Simulation summary

- HfZr2 (10-10) (space group P6/mmm), d_slab = 8.6 Å: rMS-RPBEl work function Φ 3.11 eV
- PtGaSi, (101)-oriented film, around 10 Å in thickness, indices relative to the ordered structure's axes, outermost Ga exchanged for In: r²SCAN work function Φ 4.58 eV
- Ti2ZnGe3 (010) (space group Amm2), d_slab = 7.3 Å: LDA (remark: doubtful: the cells may differ in a second way, such as a distortion that only some of them made, so their differences needn't come from the stated change) work function Φ 4.14 eV
- IrCo2Al4 (0001) (space group R-3m), d_slab = 12.9 Å: HSE06 work function Φ 4.52 eV
- BaSrPt (110) (space group F-43m), d_slab = 5.3 Å: PBEsol work function Φ 2.50 eV
- Ba2Rh2Zn (11-20) (space group R-3m), d_slab = 4.4 Å: PBEsol work function Φ 2.75 eV
- CoCuAl2 (space group Fm-3m), (110) surface, 10.2 Å film: MVS work function Φ 4.77 eV
- CaTi2Ga4 (100) (space group I4/mmm), d_slab = 3.4 Å: PBEsol work function Φ 4.49 eV
- SrMnSb2 (101) (space group P4/nmm), d_slab = 8.1 Å: LDA (remark: not the ground state) work function Φ 3.56 eV
- MgNi3 (0001) (space group P63/mmc), d_slab = 8.2 Å: HSE06 (remark: doubtful) work function Φ 3.88 eV
- Hf3Si2, (101)-oriented film, t ≈ 8 Å, outermost Hf atoms replaced with Ti: PBEsol work function Φ 3.95 eV
- Sc4ZrZn (space group P4/mmm), (110) surface, 6.8 Å film: r²SCAN work function Φ 3.23 eV